crystal & space group & case & theory & result \\
\hline
AlB$_{12}$La$_{4}$Mn$_{3}$Si$_{4}$ & C222 & transition: Néel & r²SCAN linear response & Curie-Weiss temperature by linear response 792 K \\
Cd3MnFe4Ga4S16 & P1 & transition: Curie & r²SCAN linear response & Curie-Weiss temperature by linear response -1462 K \\
MgFe2Ni3Sb3 & Imm2 & transition: Curie & r²SCAN linear response & Curie-Weiss temperature by linear response -120 K \\
Fe$_{5}$NaO$_{8}$ & P4$_{3}$32 & - & r²SCAN linear response & Curie-Weiss temperature by linear response -1257 K \\
Mn2Cu & Fddd & transition: Néel & r²SCAN linear response & Curie-Weiss temperature by linear response -1777 K \\
LiMnAs & P4/nmm & - & r²SCAN linear response & Curie-Weiss temperature by linear response -3228 K \\
BaCuO$_{2}$ & P4$_{2}$/mmc & - & r²SCAN linear response & Curie-Weiss temperature by linear response -362 K; magnon speed by linear response 192.9 km/s; mean-field Néel temperature by linear response 400 K \\